{"formula": "Pd₅Ti₄Zn", "sg": "P4/mmm", "case": "Pd-site Li (site 3 of 3), 1 in every 20 substituted", "xc": "r2SCAN meta-GGA", "density of states within about 0.4 eV of the Fermi energy [states/eV per atom]": 0.971}
{"formula": "Au2In2SnBi", "sg": "Cm", "xc": "HSE06 hybrid DFT", "calculated band gap [eV]": 0.00}
{"formula": "NbO₇Sr₂Ta", "sg": "Amm2", "xc": "r2SCAN meta-GGA", "V/N [Å³/atom]": 14.1}
{"formula": "IrNbO₉W", "sg": "P3", "case": "neutral Nb self-interstitial, pure-element reservoirs, 36-atom supercell", "xc": "GGA-PBEsol", "energy of formation [eV]": -7.86}
{"formula": "ZrAgZn2", "sg": "P4/mmm", "xc": "r2SCAN meta-GGA", "density of states within about 0.4 eV of the Fermi energy [states/eV per atom]": 0.518}
{"formula": "Al3PAsSb", "sg": "P3m1", "case": "neutral As vacancy (site 2 of 2), 48-atom cell, from the pure elements", "xc": "TPSS", "remark": "doubtful: it includes the strain energy of another functional's geometry", "energy of formation [eV]": 3.42}
{"formula": "AgCuMgY", "sg": "F4̄3m", "xc": "r2SCAN meta-GGA", "lattice parameter a [angstrom]": 6.805}
{"formula": "Co₈Ir₃Rh₅", "sg": "P3m1", "xc": "PET-OMat-S (machine-learned potential)", "formation enthalpy [eV atom⁻¹]": 0.07}
{"formula": "MgTi4SnC2", "sg": "P-6m2", "case": "Pb substituting for Sn, 1 in 4", "xc": "optB88-vdW", "density of states within about 0.4 eV of the Fermi energy [states/eV per atom]": 0.612}
{"formula": "K₂PbSeTe", "sg": "P1̄", "case": "Pb-site Au, 1 in every 6 substituted", "xc": "BEEF-vdW", "net spin magnetic moment per cell [Bohr magnetons]": 1.001, "largest local magnetic moment (spin contribution) [Bohr magnetons]": 0.149}
{"formula": "Mn5Si3-type Zr5Si3", "sg": "P63/mcm", "xc": "r²SCAN+SOC", "density of states within about 0.4 eV of the Fermi energy [states/eV per atom]": 0.468}
{"formula": "HgPt", "sg": "P4/mmm", "case": "(110) facet, 4.2-Å-thick slab", "xc": "r²SCAN+rVV10", "work function φ [eV]": 4.99}
{"formula": "Co₅Mn₃Ni₂", "sg": "P4/mmm", "case": "(110) facet, 3.4-Å-thick slab", "xc": "GGA-PBEsol", "remark": "not the ground state", "nearest-neighbor distance averaged over all atoms [angstrom]": 2.364, "geometric slab thickness excluding atomic radii [angstrom]": 2.206, "minimum nearest-neighbour distance [angstrom]": 2.309}
{"formula": "MgO₄Y₂", "sg": "Imma", "case": "neutral Mg-site vacancy, 28-atom simulation cell", "xc": "PBE0", "net spin magnetic moment per cell [Bohr magnetons]": 2, "largest local magnetic moment (spin contribution) [Bohr magnetons]": 0.428}
{"formula": "In₂Sc₃Se₆", "sg": "C2/m", "xc": "r²SCAN+SOC", "calculated band gap [eV]": 0.00}
{"formula": "Heusler Cu₂HoIn", "case": "(110) facet, 4.6-Å-thick slab", "xc": "r2SCAN meta-GGA", "remark": "doubtful", "density of states within about 0.2 eV of the Fermi energy [states/eV per atom]": 1.056, "spin polarization near the Fermi level [%]": -63.25}
{"formula": "Bi₂CsCuS₄", "sg": "P2₁/m", "xc": "DD-RSH-CAM+SOC", "calculated widest gap in the density of states around EF [eV]": 0.737, "calculated energy of the lowest unoccupied state relative to the highest occupied state [eV]": 0.737}
{"formula": "TiZnZr₄", "sg": "Cmmm", "case": "(100) facet, 10.8-Å-thick slab", "xc": "GGA-PBEsol", "work function φ [eV]": 3.82}
{"formula": "Sn3PtS6Te2", "sg": "Cm", "case": "Al substituting for Sn (next to 4 S and 2 Te), 1 in 12", "xc": "r2SCAN meta-GGA", "substitutional energy [eV]": -1.03}
{"formula": "AsSc₅Se₄", "sg": "Immm", "xc": "r2SCAN meta-GGA", "V/N [Å³/atom]": 20.4}
{"formula": "Bi2Se3O10", "sg": "C2/c", "case": "In substituting for Bi, 1 in 4", "xc": "GGA-PBEsol", "substitutional energy [eV]": 0.07}
{"formula": "Cu₈La₃Zn", "sg": "P3m1", "xc": "HSE06 hybrid DFT", "density of states within about 0.4 eV of the Fermi energy [states/eV per atom]": 0.464}
{"formula": "CdPb₄S₅", "sg": "I4", "case": "(110) facet, 12.9-Å-thick slab", "xc": "r²SCAN+rVV10+SOC", "conduction band minimum below the vacuum level [eV]": 3.46}
{"formula": "InPt₂Y", "sg": "P2₁/m", "case": "(010) facet, 10.9-Å-thick slab", "xc": "GGA-PBEsol", "work function φ [eV]": 4.25}
{"formula": "AgIn", "sg": "P2₁/m", "case": "(100) facet, 9.7-Å-thick slab", "xc": "r2SCAN meta-GGA", "work function φ [eV]": 4.18}
{"formula": "MgS₂Zn", "sg": "Pmn2₁", "case": "(110) facet, 10.1-Å-thick slab", "xc": "GGA-PBEsol", "γ_surf [J/m2]": 0.51}
{"formula": "Mo₃S₂Se₃Te", "sg": "Cm", "case": "2D sheet, number of layers: 1", "xc": "rev-vdW-DF2", "remark": "doubtful", "hole effective mass (harmonic mean over directions) [m_0]": 9.109}
{"formula": "Mg₂Pd₃Zn₄", "sg": "C2/m", "xc": "r2SCAN meta-GGA", "V/N [Å³/atom]": 14.8}
{"formula": "Au₅SrZn", "case": "slab cut parallel to the (100) plane, thickness t ≈ 11 Å", "xc": "MS-B86bl", "work function φ [eV]": 4.39}
{"formula": "Ta2SnO6", "sg": "C2/m", "case": "(010) surface, 7.7 Å film", "xc": "HSE06 hybrid DFT", "valence band maximum below the vacuum level [eV]": 6.23}
{"formula": "I₃Ru", "sg": "P3̄1m", "case": "2D sheet, number of layers: 1", "xc": "r²SCAN+D3(BJ)", "work function φ [eV]": 5.31}
{"formula": "ScZrRh2", "sg": "P4/mmm", "case": "Hf substituting for Sc, 1 in 8", "xc": "GGA-PBEsol", "density of states within about 0.4 eV of the Fermi energy [states/eV per atom]": 0.767}